{"formula": "interstitial H near the interface of pseudomorphic Si on Si0.75Ge0.25(001)", "case": "interface 1, 6.8 Å deep in Si, 2 bonded Si neighbours when charged +1, 1 when charged -1", "xc": "HISS", "remark": "one site in one model; shallow levels aren't counted; its depth differs with its charge", "equilibrium trap charge state with the Fermi level at Ev of Si0.75Ge0.25 [e]": 1, "most stable defect charge when the Fermi energy is at the bottom of the Si0.75Ge0.25 conduction band [e]": -1}